Simulation summary

| Formula | Symmetry | Method | Enthalpy of formation [eV per atom] |
|---|---|---|---|
| Ti3SnO | Pm-3m | DFT (r2SCAN) | -1.3 |
| Ca2Ge3Te5 | Cm | DFT (r2SCAN) | -0.7 |